Within r²SCAN+rVV10 with HSE06 band edges, AuSn4 (010) [Ccce]/Ba2ZrO4 (001) [I4/mmm] (remark: this method failed a lab check: a barrier's change between two metals on one substrate) is found to have a Schottky barrier height for electrons of 1.75 eV and a Schottky barrier height for holes of 2.86 eV.
TeO2 (100) [P41212]/BaO2 (110) [I4/mmm] was studied in r²SCAN+rVV10 with HSE06 band edges, where its VBM of TeO2 relative to BaO2 equals -1.17 eV and its CBM of TeO2 relative to BaO2 equals -0.903 eV.
IrZn on amorphous Al2O3 was studied in r2SCAN (remark: a learned potential made the glass; this method failed a lab check: effective work function on HfO₂), where its metal gate effective work function equals 4.19 eV.
Within HSE06 with r²SCAN's spin-orbit shift, a bilayer with MoTeSe on top of PtSeTe is found to have a computed bandgap of PtSeTe of 1.13 eV and a computed bandgap of MoTeSe of 1.59 eV.
Within r²SCAN+rVV10 with HSE06 band edges, Si (100) [Fd-3m]/Li3TaO4 (001) [C2/c] is found to have a VBM of Si relative to Li3TaO4 of 3.96 eV and a CBM of Si relative to Li3TaO4 of -1.08 eV.
Within r²SCAN+rVV10, CoSi2 (111) [Fm-3m]/Sb2Te2Se (0001) [R-3m], fit 2 (remark: this method failed a lab check: work of separation) is found to have a work of separation per unit area of 0.438 J m-2.
TcSi (P213) was studied in r2SCAN, where its bulk modulus K equals 242 GPa.
Within r²SCAN+rVV10 with HSE06 band edges, P-3m1 ZrS2(0001) on Fm-3m Mg2Si(110) is found to have a VBM of ZrS2 relative to Mg2Si of -0.759 eV and a CBM of ZrS2 relative to Mg2Si of 0.374 eV.
TbN (100) [Fm-3m]/Si (100) [Fd-3m] was studied in r²SCAN+rVV10 with HSE06 band edges (remark: 4f levels left out), where its VBM of TbN relative to Si equals -0.520 eV and its CBM of TbN relative to Si equals -0.907 eV.
Within r2SCAN, α-Ga4GeO8 (C2/m) is found to have a bulk modulus K of 176 GPa.
Within r²SCAN+rVV10, Nb2Se (100) [C2/m]/RbSmS2 (10-14) [R-3m], fit 2 (remark: this method failed a lab check: work of separation) is found to have a work of separation per unit area of 1.02 J m-2.
LaNbO4 (110) [C2/c]/Cu2MgSiSe4 (010) [Pmn21] was studied in r²SCAN+rVV10 with HSE06 band edges, where its VBM of LaNbO4 relative to Cu2MgSiSe4 equals -1.65 eV and its CBM of LaNbO4 relative to Cu2MgSiSe4 equals 1.49 eV.
Within r²SCAN+rVV10, Ga2Te5 (121) [I4/m]/CuInSe2 (110) [I-42d], fit 2 is found to have a work of separation per unit area of 0.381 J m-2, a shortest film–substrate distance of 2.45 Å and an interface dipole Δ of -0.0768 eV.
Ag with Ni in solid solution (400 K) was studied in r2SCAN, where its free energy of solute segregation to grain boundaries equals -0.191 eV, its minimum segregation energy equals -0.306 eV and its lattice volume expansion per solute atom equals -7.26 Å³.
Ti2O (01-11) [P-3m1]/Hf (0001) [P63/mmc] was studied in r²SCAN+rVV10, where its work of separation per unit area equals 3.53 J m-2, its shortest film–substrate distance equals 2.35 Å and its ΔΦ (Ti2O relative to Hf) equals -1.01 eV.
Within r²SCAN+rVV10, Sn (110) [I41/amd]/NdHg (110) [Pm-3m] is found to have a work of separation per unit area of 1.84 J m-2, a shortest film–substrate distance of 2.92 Å and a ΔΦ (Sn relative to NdHg) of 1.10 eV.